Computed values

- Ag5AuSn2 (Pmm2): DFT-PBEsol (remark: doubtful: it includes the strain energy of another functional's geometry) formation energy per atom -0.06 eV per atom